Simulation summary

K2ZrWO6 [Fm-3m, no. 225] | r²SCAN | cell volume per atom: 13.1 Å3/atom